α-Al2O3 (R-3c), Pt on Al's site, charge +1, no free-carrier scattering, 1e20 defects/cm³ | PBEsol (partly with r²SCAN force constants) + T-matrix and Boltzmann transport (remark: the same calculation in r2SCAN missed its lab check on dopants that give free carriers; the defect's scattering is probably a little low) | avg. phonon-defect relaxation rate 1/τ_def (f = 2 THz) 4.7 ns⁻¹ | avg. phonon-defect relaxation rate 1/τ_def (f = 3 THz) 41 ns⁻¹ | avg. phonon-defect relaxation rate 1/τ_def (f = 4 THz) 260 ns⁻¹ | avg. phonon-defect relaxation rate 1/τ_def (f = 6 THz) 180 ns⁻¹ | avg. phonon-defect relaxation rate 1/τ_def (f = 8 THz) 110 ns⁻¹ | avg. phonon-defect relaxation rate 1/τ_def (f = 12 THz) 110 ns⁻¹
splitting of CH₃NH* into co-products CH₃* and NH* on the (110) face of tungsten | rev-vdW-DF2 | d_TS(C-N), breaking bond 1.93 Å | abs(ν_imag) at the TS, rigid slab 668 cm⁻¹ | net atomic Bader charges summed over the adsorbate in the transition state -0.75 e | ZPE(TS) − ZPE(reactant state) -0.13 eV
P solute at the (112̄3)[11̄00] symmetrical tilt grain boundary in hcp Ru, solute in its most stable interstitial site, area per solute 0.83 nm² | DFT-r2SCAN (remark: this method missed its lab check) | impurity segregation energy with respect to the substitutional position in bulk Ru (negative = attractive) -1.62 eV
Ge(111), with one Cl on each top Ge atom, etch step (*Ge)2GeCl2 → the surface without it + GeCl2(g) (GeCl2 leaving; once the site has reacted with 1 HCl), 1.25 nm² cell | r²SCAN+rVV10 (remark: includes the strain of a crowded layer) | ΔE_ZPE for the activation barrier -0.05 eV | zero-point correction to the reaction energy to the separated products -0.08 eV
the gas-phase dissociation InMe(OH)2 → InMe(OH) + OH | ωB97M-V//ωB97X-D3(BJ) (remark: not checked against measurements) | bond strength (BDE, 0 K) 3.75 eV
diamond cubic silicon, substitutional C dopant complexed with a substitutional In dopant, ground-state configuration in each charge state | DFT-r2SCAN | lowest of the three principal elastic dipole components, charge -1, Fermi level pinned to the VBM (positive = lattice dilation) -8.4 eV | middle eigenvalue of the elastic dipole tensor, charge state -1, E_F at the valence band maximum (positive for lattice expansion) -8.4 eV | most positive principal value of the elastic dipole tensor for charge state -1, Fermi level pinned at the VBM (positive for an expansive defect) -6.0 eV
hexagonal gallium nitride, N vacancy complexed with a H interstitial defect, charge 0, Cs symmetry, local vibrational mode: the highest of 3, an asymmetric Ga-H-Ga stretch | DFT-r2SCAN (remark: rough, as the stretch pulls hard on its neighbours) | harmonic vibrational frequency 1788 cm⁻¹ | harmonic vibrational frequency of the deuterated defect (H → D) 1276 cm⁻¹
an isolated pair of neutral Br and Lu atoms, lowest electronic state found, positive if the Lu end is positive | scalar-relativistic r²SCAN | μ(R = 1.4 Å) 0.48 D | μ(R = 1.5 Å) 0.89 D | μ(R = 1.6 Å) 1.03 D | μ(R = 1.8 Å) 0.91 D | μ(R = 2 Å) 0.88 D | μ(R = 2.2 Å) 1.22 D